Within r²SCAN, half-Heusler YPdBi (space group F-43m) (element: Pd) is found to have a mean screening shift of Pd 3d5/2 of 1.06 eV.

Within r²SCAN, half-Heusler ScPdBi (element: Pd) is found to have a mean screening shift of Pd 3d5/2 of 0.99 eV.